DFT results

Crystal	Space group	System	Functional	Remark	Result
Mo1 O8 Ta2	#35	+2.4% (100) biaxial strain	MS2	doubtful: the k-points may have missed a band edge, or a crossing of bands	electron band mass 2.57 m₀
Mg2 O8 V3	#12	+3% biaxial strain parallel to (001), zero out-of-plane strain	WC	-	magnetization M 0.08 μB/atom
Ag3 Au1 Co3 Rh1	#115	-	DFT (PBEsol)	-	crystallographic density Dx 11.83 g cm⁻³; mean nearest-neighbour (NN) spacing 2.689 Å; length of lattice vector a 3.841 Å; lattice parameter c 7.613 Å; avg. NN distance at the Au site (12 neighbors) 2.693 Å
CsNiRhCl6	P-31m	+4.5% shear strain between [11-20] and [1-100]	DFT (PBEsol)	-	magnetization M 0.19 μB/atom
CaCrRh2	P4/mmm	at 9 GPa	PBEsol+SOC	-	magnetization M 0.49 μB/atom
Br2 H1 In1	#140	-	DFT (r2SCAN)	-	modulus of rigidity (Hill average) 6.18 GPa; modulus of elasticity (Hill average) 16.43 GPa; C11 29.83 GPa; C12 18.09 GPa; C13 12.87 GPa
Au1 C2 Cs1	#131	-	hybrid DFT (HSE06)	-	electron band mass 0.39 m₀
Hf2 O6 U1	#12	-	MACE-MPA-0 (machine-learned potential)	without LO-TO splitting	highest-frequency Γ mode without LO–TO splitting 646 cm⁻¹
Co3 Fe1 Mn1 Ni3	#66	-1% (001) biaxial strain	MEAM (force field)	-	strain-induced change in total energy 1.786 meV per atom; average in-plane stress (σxx + σyy)/2 (tensile > 0) -2.576 GPa
Fe3 Si2	#166	-	DFT (PBEsol)	-	length of lattice vector a 4.834 Å; lattice parameter c 17.92 Å; crystallographic density Dx 6.145 g cm⁻³; mean nearest-neighbour (NN) spacing 2.370 Å; minimum distance from Si to its nearest neighbors 2.357 Å; longest Si bond length in the first coordination shell 2.446 Å
Ca1 La2 O6 Rh1	#148	-	DFT (r2SCAN)	-	average volume per atom 13.6 Å³/atom
Pb2ZnO2Cl2	C2/m	on the lattice of Sn2ZnO2Cl2	rev-vdW-DF2	-	hole effective mass mh* harmonically averaged over directions 1.077 m₀
Co3 Ni1	#166	-	DFT-LDA	-	magnetization M 1.30 μB/atom
Hf1 S6 Sn2	#162	-	GW (G0W0@r2SCAN)	-	computed minimum direct band gap 1.969 eV
Ba5 Ca2 Sr3 Zn2	#107	ordering with I4mm symmetry, 29% of pairs unlike	hybrid DFT (HSE06)	-	electronic density of states near the Fermi level (within about 0.4 eV) 1.046 states/eV per atom
perovskite thallium manganese fluoride	-	+1% strain applied along the [001] axis	LDA+U	-	magnetization M 0.00 μB/atom
C4H9PO4Se	#7	at a pressure of 2 GPa	evGW@r2SCAN	-	computed band gap 7.10 eV
Ga7 Pt2 Sc1	#139	+1.2% (110) biaxial strain	DFT (PBEsol)	-	average volume per atom 17.3 Å³/atom
Ga4 La2 Mn1 Ni3	#115	-	DFT (r2SCAN)	-	magnetization M 0.33 μB/atom
Al2 As5 B1 Ga2	#1	ordering with P1 symmetry, 53% of pairs unlike	DFT (r2SCAN)	-	average volume per atom 20.8 Å³/atom
Ti8Fe3Ag	P4/mmm	-	PET-OMat-S (machine-learned potential)	-	bulk modulus 133 GPa
Ag1 Co3 Cu4	#25	-	DFT (r2SCAN)	-	electronic density of states near the Fermi level (within about 0.2 eV) 0.559 states/eV per atom; spin polarization near EF -47.88 %; maximum local spin moment 1.912 μ_B
Al4 Ca1 Ir1 Si2	#123	under +1.2% shear between [100] and [001]	DFT (r2SCAN)	-	electronic density of states near the Fermi level (within about 0.2 eV) 0.184 states/eV per atom; strain-induced change in total energy 0.516 meV per atom; shearing stress (τ) 0.756 GPa
Co1 Ni5 Pd1	#44	-	PET-OMat-S (machine-learned potential)	-	formation enthalpy 0.03 eV/atom
Hf7 Rh6	#166	-	MACE-MPA-0 (machine-learned potential)	-	min. optical phonon freq. at Γ (imag. as negative) 41.84 cm⁻¹
K2TaNbO6	Cm	+2% uniaxial strain along [001], other dimensions held	DFT (PBEsol)	doubtful	hole effective mass mh* harmonically averaged over directions 1.597 m₀
WMo	Fd-3m	-	DFT (r2SCAN)	-	electronic density of states near the Fermi level (within about 0.2 eV) 0.486 states/eV per atom; modulus of rigidity (Hill average) 144.1 GPa; modulus of elasticity (Hill average) 372.1 GPa; C11 526.5 GPa; C12 181.4 GPa; C44 127.8 GPa
Pd4LiAg2	Immm	-	PBEsol+DMFT	-	largest persistent d-electron local moment in the paramagnet 0.043 μ_B; maximum equal-time d-shell moment 0.601 μ_B; effective mass enhancement 1.060
C4 Hf1 P1 Ti4	#139	-	MACE-MPA-0 (machine-learned potential)	-	formation enthalpy -0.68 eV/atom
BaNb2O6 (barium metaniobate)	#51	+1.2% (001) biaxial strain	DFT (PBEsol)	-	electron band mass 0.62 m₀
Ag1 Cl2 F4 Fr1 Sn1	#5	+0.8% (001) biaxial strain	hybrid DFT (HSE06)	doubtful	hole effective mass mh* harmonically averaged over directions 5.698 m₀
B1 Cu1 Hg1 Se4 Zn1	#82	+0.5% strain applied along the [100] axis	hybrid DFT (HSE06)	-	computed minimum direct band gap 1.296 eV; hole effective mass mh* harmonically averaged over directions 0.315 m₀